Computed values

When ScAu₅ (P4/mmm, No. 123) (at the lattice parameters of YAu₅) is calculated with r2SCAN-L, the density of states within about 0.2 eV of the Fermi energy is 0.395 states/eV per atom. When CuInTe2 (I-42d) (-1% biaxial strain in the (110) plane) is calculated with GGA-PBEsol (remark: without LO-TO splitting), the ω_max(Γ) is 185 cm⁻¹.